Computed values

Mn5Co6Sb (Immm, orthorhombic) was studied in DFT-r2SCAN, where its Mn 3d partial density of states at the Fermi level per eV per Mn atom equals 0.59, its Co 3d partial density of states at the Fermi level per eV per Co atom equals 0.57, its Sb 5s partial density of states at the Fermi level per eV per Sb atom equals 0.035 and its Sb 5p partial density of states at the Fermi level per eV per Sb atom equals 0.11.

Ag3Zn (C2/m, monoclinic) was studied in DFT-r2SCAN, where its Ag 4d partial density of states at the Fermi level per eV per Ag atom equals 0.037 and its Zn 3d partial density of states at the Fermi level per eV per Zn atom equals 0.005.

CaMg3Zn8 (R3m, rhombohedral) was studied in DFT-r2SCAN, where its Ca 3d partial density of states at the Fermi level per eV per Ca atom equals 0.53 and its Zn 3d partial density of states at the Fermi level per eV per Zn atom equals 0.007.

Within DFT-r2SCAN, Zr4PdAu (Cmmm, orthorhombic) is found to have a Zr 4d partial density of states at the Fermi level per eV per Zr atom of 0.56, a Pd 4d partial density of states at the Fermi level per eV per Pd atom of 0.30 and an Au 5d partial density of states at the Fermi level per eV per Au atom of 0.093.

HfIrPdZn (I-4m2, tetragonal) was studied in DFT-r2SCAN, where its Hf 5d partial density of states at the Fermi level per eV per Hf atom equals 0.45, its Ir 5d partial density of states at the Fermi level per eV per Ir atom equals 0.17, its Pd 4d partial density of states at the Fermi level per eV per Pd atom equals 0.096 and its Zn 3d partial density of states at the Fermi level per eV per Zn atom equals 0.009.

Within DFT-r2SCAN, TaNbP2 (Imm2) is found to have a Ta 5d partial density of states at the Fermi level per eV per Ta atom of 0.070, a Nb 4d partial density of states at the Fermi level per eV per Nb atom of 0.084 and a P 3p partial density of states at the Fermi level per eV per P atom of 0.009.

MnIn4SnSe8 (R3m, rhombohedral) was studied in r²SCAN+rVV10, where its Mn 3d partial density of states at the Fermi level per eV per Mn atom equals 0.090, its In 5s partial density of states at the Fermi level per eV per In atom equals 0.038, its In 5p partial density of states at the Fermi level per eV per In atom equals 0.016, its Sn 5s partial density of states at the Fermi level per eV per Sn atom equals 0.13, its Sn 5p partial density of states at the Fermi level per eV per Sn atom equals 0.073 and its Se 4p partial density of states at the Fermi level per eV per Se atom equals 0.063.

Within DFT-r2SCAN, La2Ir3Pd2B4 (Fmmm) is found to have a La 5d partial density of states at the Fermi level per eV per La atom of 0.63, a La 4f partial density of states at the Fermi level per eV per La atom of 0.074, an Ir 5d partial density of states at the Fermi level per eV per Ir atom of 0.38, a Pd 4d partial density of states at the Fermi level per eV per Pd atom of 0.33 and a B 2p partial density of states at the Fermi level per eV per B atom of 0.17.

Sr3Zn2In (P4/mmm) was studied in DFT-r2SCAN, where its Sr 4d partial density of states at the Fermi level per eV per Sr atom equals 0.63, its Zn 3d partial density of states at the Fermi level per eV per Zn atom equals 0.004, its In 5s partial density of states at the Fermi level per eV per In atom equals 0.045 and its In 5p partial density of states at the Fermi level per eV per In atom equals 0.64.

LiSn2SbTe4 (P2/m, monoclinic) was studied in r²SCAN+rVV10, where its Sn 5s partial density of states at the Fermi level per eV per Sn atom equals 0.035, its Sn 5p partial density of states at the Fermi level per eV per Sn atom equals 0.091, its Sb 5s partial density of states at the Fermi level per eV per Sb atom equals 0.002, its Sb 5p partial density of states at the Fermi level per eV per Sb atom equals 0.21, its Te 5s partial density of states at the Fermi level per eV per Te atom equals 0.009 and its Te 5p partial density of states at the Fermi level per eV per Te atom equals 0.057.

Within DFT-r2SCAN, Ba3ScHf2O9 (P-3m1, trigonal) is found to have a Ba 5d partial density of states at the Fermi level per eV per Ba atom of 0.033, a Sc 3d partial density of states at the Fermi level per eV per Sc atom of 0.011, a Hf 5d partial density of states at the Fermi level per eV per Hf atom of 0.009 and an O 2p partial density of states at the Fermi level per eV per O atom of 0.60.

La6CO5 (C2/m, monoclinic) was studied in DFT-r2SCAN, where its La 5d partial density of states at the Fermi level per eV per La atom equals 0.50, its La 4f partial density of states at the Fermi level per eV per La atom equals 0.11, its C 2p partial density of states at the Fermi level per eV per C atom equals 0.10 and its O 2p partial density of states at the Fermi level per eV per O atom equals 0.038.